Hf4AuZnN2 (P-6m2), (11-20) surface, 8.0 Å film by HSE06 → theoretical E_g 0.00 eV
V4GeSiN2 (No. 187), substitutional aluminum on the germanium site (Al_Ge), 1-in-4 replacement by r²SCAN+D3(BJ) → density of electronic states g(E) within roughly 0.4 eV on either side of the Fermi level 0.734 states/eV per atom